Calculated properties

clean (0001) surface of titanium, C atom (in C2H6N; bonded to 3 H and N) of reacted SiMe2(NMe2)2 (split into C4H10NSi (on Ti), 2 × H (on Ti) and C2H6N (on Ti)), surface coverage 0.84 nm⁻² by PBEsol ΔSCF on r2SCAN+rVV10 geometries (remark: its lab check passed, but had no case like this; other products may be lower) -> core-level C 1s binding energy (from the Fermi level, calibrated to one measured line) 285.61 eV